According to r²SCAN+rVV10, the band of the N-H stretch of hydrogen-bonded NH bonded to two Si (the higher in wavenumber of 2 such; one mode per cell) at the reacting site after the step N-H* + SiH2I2 → N-SiH2I* + HI on β-Si$_3$N$_4$(0001) with 6.0 NH$_2$/nm² and 6.0 NH/nm² (1.5 nm² per periodic cell) (remark: the product may have lower forms) has an average length of the bonds undergoing the stretching vibration of 1.025 Å, a longitudinal Cartesian force constant between the bonded atoms of 36.5 eV/Å² and a H···N hydrogen-bond length of 2.13 Å.
At the rev-vdW-DF2 level, the band of the antisymmetric C-H stretch of CH3 bonded to Al (4 modes per cell) at the reacting site after the step Si-H* + AlMe3 → Si-AlMe2* + CH4 on Si(100)-(2×1)-H phase with all dimers doubly occupied as H–Si–Si–H (1.2 nm² per periodic cell) (remark: the product may have lower forms) shows an average length of the bonds undergoing the stretching vibration of 1.104 Å.
At the rev-vdW-DF2 level, the band of the N-H stretch of hydrogen-bonded NH bonded to three Al (one mode per cell) at the reacting site after the step N-H* + Hf(NEtMe)4 → N-Hf(NEtMe)3* + HNEtMe on (10$\bar{1}$0) surface of AlN with one NH$_2$ group bonded to each outermost aluminum and one hydrogen atom to each outermost nitrogen (0.9 nm² per periodic cell) (remark: the product may have lower forms) shows an average length of the bonds undergoing the stretching vibration of 1.046 Å.
At the r²SCAN+rVV10 level, the band of the O-H stretch of hydrogen-bonded OH bonded to Si (one mode per cell) at the reacting site after the step O-H* + Hf(NEtMe)4 → O-Hf(NEtMe)3* + HNEtMe on α-cristobalite SiO2(101) with 4.9 single silanols per nm² (1.6 nm² cell) (remark: the product may have lower forms) shows an average length of the bonds undergoing the stretching vibration of 1.020 Å, a longitudinal Cartesian force constant between the bonded atoms of 26.2 eV/Å² and a H···N hydrogen-bond length of 1.72 Å.